{"compound": "Hf3CN", "space_group": "R3m, rhombohedral", "method": "DFT-r2SCAN", "net moment [μB per atom]": 0.00}
{"compound": "LiTi3O2", "space_group": "P6_3/mmc, hexagonal", "method": "DFT-r2SCAN", "remark": "the magnetic order is undecided", "net moment [μB per atom]": 0.06}
{"compound": "Ac3O4", "space_group": "P-3m1", "method": "DFT-r2SCAN", "remark": "the magnetic order is undecided", "net moment [μB per atom]": 0.00}
{"compound": "Al7Ta16NbO48", "space_group": "Cmmm, orthorhombic", "method": "DFT-r2SCAN", "net moment [μB per atom]": 0.00}
{"compound": "RbLaSi2Te2O12", "space_group": "P-3", "method": "r2SCAN+rVV10", "net moment [μB per atom]": 0.00}
{"compound": "Sc3CuZn2N", "space_group": "Imma, orthorhombic", "method": "DFT-r2SCAN", "net moment [μB per atom]": 0.00}
{"compound": "Zr3Zn2Si3", "space_group": "Pmma, orthorhombic", "method": "DFT-r2SCAN", "net moment [μB per atom]": 0.00}
{"compound": "La7Cu8GaO16", "space_group": "P-1, triclinic", "method": "r2SCANh", "net moment [μB per atom]": 0.00}
{"compound": "KLa2Te3", "space_group": "P63/mmc", "method": "r2SCAN+rVV10", "net moment [μB per atom]": 0.00}
{"compound": "Nb6ZnC3Sb2", "space_group": "Cmcm, orthorhombic", "method": "DFT-r2SCAN", "net moment [μB per atom]": 0.00}
{"compound": "TlLaTiO4", "space_group": "P4/nmm, tetragonal", "method": "r2SCAN+rVV10", "net moment [μB per atom]": 0.00}
{"compound": "half-Heusler MgNiSb", "method": "DFT-HSE06", "net moment [μB per atom]": 0.00}
{"compound": "Ca8In2O11", "space_group": "P-1", "method": "DFT-r2SCAN", "net moment [μB per atom]": 0.00}
{"compound": "LiSr5GdMg5O12", "space_group": "P2_1/m, monoclinic", "method": "HSEsol", "remark": "the magnetic order is undecided", "net moment [μB per atom]": 0.29}
{"compound": "CaS", "space_group": "P6_3/mmc, hexagonal", "method": "DFT-r2SCAN", "net moment [μB per atom]": 0.00}
{"compound": "ZnCr4TeS7", "space_group": "R3m", "method": "DFT-r2SCAN", "net moment [μB per atom]": 0.77}
{"compound": "weberite-type La3TaO7", "method": "DFT-HSE06", "net moment [μB per atom]": 0.00}
{"compound": "Cd5(SH)2S3BrCl", "space_group": "Pmn2_1, orthorhombic", "method": "HSE06+D3", "net moment [μB per atom]": 0.00}
{"compound": "cuspidine-type Gd4Al2O9", "method": "DFT-r2SCAN", "remark": "the magnetic order is undecided", "net moment [μB per atom]": 0.00}
{"compound": "YScO3", "space_group": "Ibca, orthorhombic", "method": "DFT-HSE06", "net moment [μB per atom]": 0.00}
{"compound": "CsY3Ge5", "space_group": "Cmcm", "method": "DFT-PBEsol", "net moment [μB per atom]": 0.00}
{"compound": "TlGd4Al3Ta2O16", "space_group": "P21/c", "method": "DFT-r2SCAN", "remark": "the magnetic order is undecided", "net moment [μB per atom]": 0.00}
{"compound": "Cu2SiTe3", "space_group": "Cc, monoclinic", "method": "r2SCAN+rVV10", "net moment [μB per atom]": 0.00}
{"compound": "Al8NbMo3N16H8", "space_group": "P-3m1, trigonal", "method": "DFT-r2SCAN", "net moment [μB per atom]": 0.00}
{"compound": "Ca23ZrW7PoO48", "space_group": "P-1, triclinic", "method": "DFT-r2SCAN", "net moment [μB per atom]": 0.00}
{"compound": "SnTa4O11", "space_group": "P6_322, hexagonal", "method": "DFT-r2SCAN", "net moment [μB per atom]": 0.00}
{"compound": "SrSn3O4", "space_group": "P-62c, hexagonal", "method": "DFT-r2SCAN", "net moment [μB per atom]": 0.00}
{"compound": "Cs2Th3Ir7Si7", "space_group": "Amm2, orthorhombic", "method": "r2SCAN+rVV10", "net moment [μB per atom]": 0.00}
{"compound": "La4Cu2Te3", "space_group": "Cmc2_1, orthorhombic", "method": "DFT-r2SCAN", "net moment [μB per atom]": 0.00}
{"compound": "K2V3O8", "space_group": "P4bm", "method": "r2SCAN+U", "remark": "the magnetic order is undecided", "net moment [μB per atom]": 0.08}
{"compound": "ZrIrP", "space_group": "Pnma, orthorhombic", "method": "DFT-r2SCAN", "net moment [μB per atom]": 0.00}
{"compound": "LaPd", "space_group": "Cmcm", "method": "DFT-r2SCAN", "net moment [μB per atom]": 0.00}